Simulation summary

## hydroxylated α-cristobalite SiO2(101) (single silanols, 4.9 OH/nm²), Cl atom (in ClH2NOV; bonded to V) of the adsorbed product of the step O-VOCl2* + NH3 → O-VOCl(NH2)* + HCl (earlier: VOCl3 binds at O-H and loses Cl as HCl), areal coverage of 0.61 per square nanometer
r2SCAN ΔSCF on r2SCAN+rVV10 geometries results
remark: not checked against measurements; the product may have lower forms
core-level Cl 2p3/2 binding-energy shift (relative to Cl bonded to V in gaseous VOCl3): -1.29 eV
initial-state part of the Cl 2p3/2 shift (relative to Cl bonded to V in gaseous VOCl3): -0.77 eV
final-state (screening) part of the Cl 2p3/2 shift (relative to Cl bonded to V in gaseous VOCl3): -0.52 eV

## bare W(110), Cl atom (bonded to 3 W of the surface; one of 3 alike) of reacted WOCl4 (split into ClOW (on W) and 3 × Cl (on W)), coverage 0.88 per nm²
PBEsol ΔSCF on r2SCAN+rVV10 geometries results
remark: not checked against measurements; other products may be lower
core-level Cl 2p3/2 binding-energy shift (relative to Cl bonded to W in gaseous WOCl4, after adding the adsorbate-free surface's work function): -1.49 eV

## bare Pt(111) surface, Cl atom (bonded to 3 Pt of the surface; one of 2 alike) of reacted Cl2 (split into 2 × Cl (on Pt)), areal coverage of 0.94 per square nanometer
RPBE ΔSCF on r2SCAN+rVV10 geometries results
remark: not checked against measurements; other products may be lower
core-level Cl 2p3/2 binding-energy shift (relative to Cl bonded to Cl in gaseous Cl2, after adding the adsorbate-free surface's work function): -3.83 eV

## AlN(0001), with three F for every four top Al atoms, Cl atom (bonded to Al of the surface) of reacted SiH2Cl2 (split into ClH2Si (on Al and F) and Cl (on Al)), coverage 1.00 per nm²
PBEsol ΔSCF on r2SCAN+rVV10 geometries results
remark: not checked against measurements; the slab has an unscreened polarization field; other products may be lower
core-level Cl 2p3/2 binding-energy shift (relative to Cl bonded to Si in gaseous SiH2Cl2): -2.11 eV